Calculated properties

tungsten sulfoselenide (space group R3m)
functional: r2SCAN+D4
computed monolayer E_g,dir − E_g: 0.00 eV
monolayer ionization potential: 5.64 eV
vacuum level offset ΔE_vac between the two sides of an isolated layer: 0.72 eV
computed band gap increase from bulk to freestanding monolayer: 0.70 eV
isolated-layer net areal moment density m/A: 0 μB per nm²